Calculated properties

We ran DFT (PBE) on the La<sub>2</sub>ScAlO<sub>6</sub>(11-20) surface [R-3] (5.6 Å slab) and found that its electron affinity is 1.72 eV.
When the ordered MgSn<sub>0.5</sub>Si<sub>0.5</sub>N<sub>2</sub>(100) surface [I-4] (11.8 Å slab) is calculated with HSE06 hybrid DFT, the electron affinity is 5.09 eV.
When the alpha-cristobalite silica(100) surface [P4<sub>3</sub>2<sub>1</sub>2] (7.5 Å slab) is calculated with HSE06@PBE, the electron affinity is 1.79 eV. Measurements on SiO2 (phase not stated) find an electron affinity of 0.9 eV.
When a (010) slab of sinoite (disilicon dinitride oxide) (11.0 Å slab) is calculated with HSE06@PBE, the electron affinity is 2.92 eV.
When a (11-20) film of YAlO3 (about 11 Å thick, with Se for the outermost O) is calculated with DFT (PBE), the electron affinity is 4.21 eV.
We ran r2SCAN+D4 on a two-dimensional crystal of 6H-cadmium iodide [P3m1] (4 layers thick) and found that its electron affinity is 3.87 eV.
We ran TPSS on the (11-20) surface of GaAlO3 [R3m] (9.2 Å film) and found that its electron affinity is 4.33 eV.
When the ordered Cd<sub>0.5</sub>Zn<sub>0.5</sub>O(010) surface [Pmc2<sub>1</sub>] (12.1 Å slab) is calculated with HSE06@PBE, the electron affinity is 5.24 eV.